{"formula": "monoclinic Bi2O3 (bismuth oxide)", "sg": "#6", "xc": "r2SCAN meta-GGA", "distance to the next valence band [eV]": 0.75}
{"formula": "orthorhombic La3InSe6 (lanthanum indium selenide)", "sg": "#36", "xc": "r2SCAN+rVV10", "distance to the next valence band [eV]": 0.03}
{"formula": "triclinic Ca2AlTiSi2O9F", "sg": "#1", "xc": "r2SCAN meta-GGA", "distance to the next valence band [eV]": 0.04}
{"formula": "monoclinic C11H8Br3HgN3O", "sg": "#12", "xc": "r2SCAN+rVV10", "distance to the next valence band [eV]": 0.17}
{"formula": "orthorhombic LaRhO3 (lanthanum rhodium oxide)", "sg": "#62", "xc": "r2SCAN meta-GGA", "distance to the next valence band [eV]": 0.13}
{"formula": "monoclinic BaZrMoN4 (barium zirconium molybdenum nitride)", "sg": "#11", "xc": "r2SCAN meta-GGA", "distance to the next valence band [eV]": 0.34}
{"formula": "orthorhombic AsS", "sg": "#19", "xc": "r2SCAN+rVV10", "distance to the next valence band [eV]": 0.00}
{"formula": "tetragonal CaMgCdF6 (calcium magnesium cadmium fluoride)", "sg": "#102", "xc": "r2SCAN meta-GGA", "distance to the next valence band [eV]": 0.00}
{"formula": "orthorhombic SrEr2Se4 (strontium erbium selenide)", "sg": "#62", "xc": "r2SCAN+rVV10", "distance to the next valence band [eV]": 0.06}
{"formula": "rhombohedral MgGa2S4 (magnesium gallium sulfide)", "sg": "#166", "xc": "r2SCAN+rVV10", "distance to the next valence band [eV]": 0.00}
{"formula": "orthorhombic CsLi2(NH2)3", "sg": "#63", "xc": "r2SCAN+rVV10", "distance to the next valence band [eV]": 0.28}
{"formula": "orthorhombic Ag2CuIBr2", "sg": "#36", "xc": "r2SCAN+rVV10", "distance to the next valence band [eV]": 0.00}
{"formula": "PbCdO3", "sg": "R-3", "xc": "r2SCAN meta-GGA", "distance to the next valence band [eV]": 0.00}
{"formula": "monoclinic Na3Dy2YTe6 (sodium dysprosium yttrium telluride)", "sg": "#12", "xc": "r2SCAN+rVV10", "distance to the next valence band [eV]": 0.00}
{"formula": "triclinic C6H12N6O10Zn", "sg": "#2", "xc": "r2SCAN+rVV10", "distance to the next valence band [eV]": 0.15}
{"formula": "orthorhombic Li7Sr2CuN4 (lithium strontium copper nitride)", "sg": "#44", "xc": "r2SCAN meta-GGA", "distance to the next valence band [eV]": 0.03}
{"formula": "hexagonal BaY4Si3O13", "sg": "#173", "xc": "r2SCAN meta-GGA", "distance to the next valence band [eV]": 0.19}
{"formula": "monoclinic C4H4N8O2", "sg": "#14", "xc": "r2SCAN+rVV10", "distance to the next valence band [eV]": 0.00}
{"formula": "monoclinic Sr3BiAs (strontium bismuth arsenide)", "sg": "#14", "xc": "r2SCAN+rVV10", "distance to the next valence band [eV]": 0.04}
{"formula": "monoclinic C4H7KO6", "sg": "#9", "xc": "r2SCAN+rVV10", "distance to the next valence band [eV]": 0.00}
{"formula": "cubic CdO (cadmium oxide)", "sg": "#223", "xc": "r2SCAN meta-GGA", "distance to the next valence band [eV]": 0.00}
{"formula": "tetragonal ordered Cd0.5Zn0.5Te", "sg": "#122", "xc": "r2SCAN+rVV10", "distance to the next valence band [eV]": 0.00}
{"formula": "monoclinic ScB3O6", "sg": "#5", "xc": "r2SCAN meta-GGA", "distance to the next valence band [eV]": 0.57}
{"formula": "monoclinic CsLiSrBr4 (cesium lithium strontium bromide)", "sg": "#11", "xc": "r2SCAN+rVV10", "distance to the next valence band [eV]": 0.04}
{"formula": "antiperovskite Sr3SbN", "sg": "Pm-3m", "xc": "r2SCAN+rVV10", "distance to the next valence band [eV]": 0.00}
{"formula": "KYO2", "sg": "R-3m", "xc": "r2SCAN meta-GGA", "distance to the next valence band [eV]": 0.00}
{"formula": "K3LaY2Se6", "sg": "C2/m", "xc": "r2SCAN+rVV10", "distance to the next valence band [eV]": 0.00}
{"formula": "orthorhombic KLiZnP2O7", "sg": "#26", "xc": "r2SCAN meta-GGA", "distance to the next valence band [eV]": 0.00}
{"formula": "ZnPbP14", "sg": "Pnma", "xc": "r2SCAN meta-GGA", "distance to the next valence band [eV]": 0.07}
{"formula": "rhombohedral KZr2(PO4)3", "sg": "#167", "xc": "r2SCAN meta-GGA", "distance to the next valence band [eV]": 0.03}
{"formula": "monoclinic ordered Sc0.125Ga0.875N", "sg": "#8", "xc": "r2SCAN meta-GGA", "distance to the next valence band [eV]": 0.00}
{"formula": "monoclinic C11H16O2S5", "sg": "#4", "xc": "r2SCAN+rVV10", "distance to the next valence band [eV]": 0.00}